* CaMgBi₂ (P4/nmm, no. 129): r2SCAN+rVV10 elastic stiffness constant C11 84.8 GPa, elastic stiffness constant C12 31.5 GPa, elastic stiffness constant C13 14.7 GPa, elastic stiffness constant C33 56.0 GPa, elastic stiffness constant C44 18.9 GPa, elastic stiffness constant C66 31.2 GPa
* La₂NiIr (Amm2, no. 38): DFT-r2SCAN elastic stiffness constant C11 101 GPa, elastic stiffness constant C12 71.7 GPa, elastic stiffness constant C13 71.1 GPa, elastic stiffness constant C22 110 GPa, elastic stiffness constant C23 52.0 GPa, elastic stiffness constant C33 86.7 GPa
* NbNi₂Te₃ (P2₁/m, no. 11): r2SCAN+rVV10 elastic stiffness constant C46 10.8 GPa
* BaCr₂Se₄ (Pmmn, no. 59): r2SCAN+rVV10 elastic stiffness constant C11 96.8 GPa, elastic stiffness constant C12 27.7 GPa, elastic stiffness constant C13 34.7 GPa, elastic stiffness constant C22 95.8 GPa, elastic stiffness constant C23 29.4 GPa, elastic stiffness constant C33 99.5 GPa
* Mo3Te4 (R-3): DFT-r2SCAN elastic stiffness constant C15 -9.5 GPa
* jadarite NaLiHSiB₃O₈: DFT-r2SCAN elastic stiffness constant C11 125 GPa, elastic stiffness constant C12 28.0 GPa, elastic stiffness constant C13 11.2 GPa, elastic stiffness constant C22 109 GPa, elastic stiffness constant C23 42.5 GPa, elastic stiffness constant C33 131 GPa
* Mg5Ga4 (C2/m): DFT-r2SCAN elastic stiffness constant C11 86.2 GPa, elastic stiffness constant C12 34.1 GPa, elastic stiffness constant C13 42.8 GPa, elastic stiffness constant C22 91.3 GPa, elastic stiffness constant C23 35.4 GPa, elastic stiffness constant C33 73.9 GPa
* Ni₂MnSe₄ (C2/m, no. 12): DFT-r2SCAN elastic stiffness constant C46 -2.9 GPa
* Ni3Au2Sn2 (R-3m): DFT-r2SCAN elastic stiffness constant C11 214 GPa, elastic stiffness constant C12 145 GPa, elastic stiffness constant C13 93.5 GPa, elastic stiffness constant C33 203 GPa, elastic stiffness constant C44 28.2 GPa, elastic stiffness constant C14 -2.4 GPa
* Mn₆Ni₁₆Si₇ G-phase: DFT-r2SCAN elastic stiffness constant C11 293 GPa, elastic stiffness constant C12 124 GPa, elastic stiffness constant C44 99.5 GPa
* C₁₅H₈Br₂N₂ (P-1, no. 2): r2SCAN+rVV10 elastic stiffness constant C24 0.4 GPa, elastic stiffness constant C25 -1.2 GPa, elastic stiffness constant C26 -0.9 GPa, elastic stiffness constant C34 0.8 GPa, elastic stiffness constant C35 -5.2 GPa, elastic stiffness constant C36 -1.7 GPa
* HoAuPb (F-43m, no. 216): DFT-r2SCAN elastic stiffness constant C11 128 GPa, elastic stiffness constant C12 60.9 GPa, elastic stiffness constant C44 45.6 GPa
* Zn₃BeO₄ (I-42m, no. 121): DFT-r2SCAN elastic stiffness constant C11 217 GPa, elastic stiffness constant C12 142 GPa, elastic stiffness constant C13 143 GPa, elastic stiffness constant C33 206 GPa, elastic stiffness constant C44 88.7 GPa, elastic stiffness constant C66 89.7 GPa
* brannerite-type CuV2O6 (C2/m): DFT-r2SCAN (remark: elastically unstable) elastic stiffness constant C11 145 GPa, elastic stiffness constant C12 76.5 GPa, elastic stiffness constant C13 33.2 GPa, elastic stiffness constant C22 238 GPa, elastic stiffness constant C23 74.4 GPa, elastic stiffness constant C33 93.2 GPa
* KLiCu₂Cl₄ (I222, no. 23): r2SCAN+rVV10 elastic stiffness constant C11 44.9 GPa, elastic stiffness constant C12 13.3 GPa, elastic stiffness constant C13 12.4 GPa, elastic stiffness constant C22 27.4 GPa, elastic stiffness constant C23 9.3 GPa, elastic stiffness constant C33 25.5 GPa
* CuVO3F (P-1): DFT-r2SCAN elastic stiffness constant C45 -15.6 GPa, elastic stiffness constant C46 1.8 GPa, elastic stiffness constant C56 -1.9 GPa
* BaCrO₃ (C222₁, no. 20): r2SCAN+U elastic stiffness constant C44 68.9 GPa, elastic stiffness constant C55 62.9 GPa, elastic stiffness constant C66 77.8 GPa
* Lu₂Mo₄O₁₅ (P2₁/c, no. 14): DFT-r2SCAN elastic stiffness constant C46 -6.3 GPa
* Co₈Ni (I4/mmm, no. 139): DFT-r2SCAN elastic stiffness constant C11 377 GPa, elastic stiffness constant C12 61.3 GPa, elastic stiffness constant C13 170 GPa, elastic stiffness constant C33 285 GPa, elastic stiffness constant C44 156 GPa, elastic stiffness constant C66 56.0 GPa
* WSb₂S (C2/m, no. 12): DFT-r2SCAN elastic stiffness constant C44 48.4 GPa, elastic stiffness constant C55 17.6 GPa, elastic stiffness constant C66 21.3 GPa, elastic stiffness constant C15 -2.7 GPa, elastic stiffness constant C25 -5.9 GPa, elastic stiffness constant C35 -10.5 GPa
* BaIn₂GaSn (Imm2, no. 44): DFT-r2SCAN elastic stiffness constant C11 57.9 GPa, elastic stiffness constant C12 45.6 GPa, elastic stiffness constant C13 22.2 GPa, elastic stiffness constant C22 49.8 GPa, elastic stiffness constant C23 32.4 GPa, elastic stiffness constant C33 72.6 GPa
* Li₆Ho(BO₃)₃ (P2₁/c, no. 14): DFT-r2SCAN elastic stiffness constant C44 51.5 GPa, elastic stiffness constant C55 33.8 GPa, elastic stiffness constant C66 50.8 GPa, elastic stiffness constant C15 14.2 GPa, elastic stiffness constant C25 -4.8 GPa, elastic stiffness constant C35 2.7 GPa
* C12H16I3KMnO15 (P1): r2SCAN+U+rVV10 elastic stiffness constant C24 -4.2 GPa, elastic stiffness constant C25 3.6 GPa, elastic stiffness constant C26 -3.6 GPa, elastic stiffness constant C34 -5.4 GPa, elastic stiffness constant C35 6.6 GPa, elastic stiffness constant C36 -2.6 GPa
* Ba₂SrIn₂As₄ (C2/m, no. 12): r2SCAN+rVV10 elastic stiffness constant C11 73.1 GPa, elastic stiffness constant C12 23.0 GPa, elastic stiffness constant C13 20.3 GPa, elastic stiffness constant C22 90.3 GPa, elastic stiffness constant C23 27.5 GPa, elastic stiffness constant C33 76.3 GPa
* TiNb₂Mo₆ (P-1, no. 2): DFT-r2SCAN elastic stiffness constant C11 290 GPa, elastic stiffness constant C12 188 GPa, elastic stiffness constant C13 191 GPa, elastic stiffness constant C22 351 GPa, elastic stiffness constant C23 161 GPa, elastic stiffness constant C33 346 GPa
* 8H-BaMnO₃ (P6₃/mmc, no. 194): r2SCAN+U elastic stiffness constant C11 206 GPa, elastic stiffness constant C12 71.1 GPa, elastic stiffness constant C13 46.2 GPa, elastic stiffness constant C33 278 GPa, elastic stiffness constant C44 34.7 GPa
* PtN₂S₂ (C2/m, no. 12): r2SCAN+rVV10 (remark: elastically unstable) elastic stiffness constant C44 -0.7 GPa, elastic stiffness constant C55 5.3 GPa, elastic stiffness constant C66 37.2 GPa, elastic stiffness constant C15 1.2 GPa, elastic stiffness constant C25 -1.2 GPa, elastic stiffness constant C35 -0.1 GPa
* Y₄SbP₂ (Cmcm, no. 63): r2SCAN+rVV10 elastic stiffness constant C11 146 GPa, elastic stiffness constant C12 55.8 GPa, elastic stiffness constant C13 41.4 GPa, elastic stiffness constant C22 112 GPa, elastic stiffness constant C23 61.1 GPa, elastic stiffness constant C33 128 GPa
* Ca₂Rh₃Si (R-3m, no. 166): DFT-r2SCAN elastic stiffness constant C11 224 GPa, elastic stiffness constant C12 76.6 GPa, elastic stiffness constant C13 86.4 GPa, elastic stiffness constant C33 217 GPa, elastic stiffness constant C44 40.4 GPa, elastic stiffness constant C14 7.3 GPa
* CuGe₂P₃ (Cc, no. 9): DFT-r2SCAN elastic stiffness constant C11 185 GPa, elastic stiffness constant C12 49.8 GPa, elastic stiffness constant C13 39.5 GPa, elastic stiffness constant C22 182 GPa, elastic stiffness constant C23 39.9 GPa, elastic stiffness constant C33 187 GPa
* UB2C (Pmma): DFT-r2SCAN elastic stiffness constant C11 378 GPa, elastic stiffness constant C12 103 GPa, elastic stiffness constant C13 52.7 GPa, elastic stiffness constant C22 339 GPa, elastic stiffness constant C23 51.2 GPa, elastic stiffness constant C33 528 GPa
* Y₂CuPdO₆ (P2₁/c, no. 14): DFT-r2SCAN (remark: elastically unstable) elastic stiffness constant C46 -3.0 GPa